Calculated properties

DFT-r2SCAN gives Na2Tl3MnO4 in P1, #1 a calculated density of 6.91 g/cm3, an energy relative to competing phases of 182 meV per atom and an E_coh of 3.51 eV/atom.
DFT-PBE gives corderoite (Hg3S2Cl2) in I2_13, #199 a calculated density of 6.28 g/cm3, an energy relative to competing phases of -44 meV per atom and an E_coh of 1.78 eV/atom. Experiment gives Hg3S2Cl2 (I213) a density of 6.89 g/cm³ (corderoite (α), cubic).
r²SCAN+rVV10 gives Cs2CuRhBr6 in Fm-3m, #225 a calculated density of 5.44 g/cm3, an energy relative to competing phases of 42 meV per atom and an E_coh of 3.16 eV/atom.
r²SCAN+U predicts that CaFe11O16 in P1, #1 has a calculated density of 4.85 g/cm3 and an energy relative to competing phases of 25 meV per atom.
r²SCAN+U gives KCoCrF6 in F-43m, #216 a calculated density of 3.55 g/cm3 and an energy relative to competing phases of 14 meV per atom.
DFT-r2SCAN gives Zr2FeNiSi2 in P-62m (no spin) a calculated density of 6.61 g/cm3, an E_coh of 5.72 eV/atom and a density of states at the Fermi level of 0.364 per eV per atom.
DFT-r2SCAN predicts that LuTaN3 in Pbam has a calculated density of 10.41 g/cm3, an energy relative to competing phases of 125 meV per atom and an E_coh of 6.72 eV/atom.
DFT-r2SCAN predicts that MgVO3 in R-3, #148 has a calculated density of 4.10 g/cm3, an energy relative to competing phases of 24 meV per atom and an E_coh of 5.77 eV/atom.